We ran r2SCAN meta-GGA on Al1 Co2 Cu1(001) [C2/c] (8.3 Å thick) (remark: doubtful) and found that its work function is 4.68 eV. When Ni2Cu3Au3 [P2/m] is calculated with r2SCAN meta-GGA, the mean atomic volume is 13.5 Å³/atom. When Al2 Ni1(100) [C2/m] (12.6 Å thick) is calculated with EAM (force field), the surface energy γ is 1.61 J/m². When Ti1 W3 [Fm-3m] is calculated with vdW-DF-cx, the electronic density of states near the Fermi level (within about 0.4 eV) is 0.737 states/eV per atom. We ran DFT (PBE) on Bi2 O2 Te1 [I4/mmm] (remark: doubtful: it includes the strain energy of another functional's geometry) and found that its E$_{f}$ is -0.89 eV/atom. In the lab, CoSi (P213) shows a work function of 4.87 eV (polycrystal). When the (001) surface of B20 CoSi [P213] (4.4 Å film) is calculated with DFT (PBE), the work function is 4.61 eV. When a neutral Ag monovacancy in Ag4 Li1 Mg3 [Im-3m] (32 atoms/cell) is calculated with DFT (PBE), the average outward displacement of the defect's nearest neighbors is -0.058 Å and the maximum host-atom displacement Δr$_{max}$ is 0.073 Å. When a Ge-for-P substitution in In4 P3 Sb1 [P-43m] (1 of 12 replaced) is calculated with r2SCAN meta-GGA, the a is 6.080 Å, the average bond length at the dopant site (4 nearest neighbors) is 2.619 Å and the volume change per atom is 0.601 %. When Al1 Ga4 P5 [I-4m2] is calculated with DFT (PBEsol), the bulk modulus B$_{0}$ is 85 GPa. We ran DFT (PBE) on Ge7 Pb1 [P3m1] and found that its a is 4.167 Å and its cell length c is 13.87 Å. We ran DFT (PBE) on Sb1 Se4 V1(110) [Imma] (5.2 Å thick) and found that its calculated energy gap is 0.00 eV. When Be2 Ga1 Ti3(10-10) [P-3m1] (3.7 Å thick) is calculated with DFT (PBEsol), the surface energy γ is 2.42 J/m².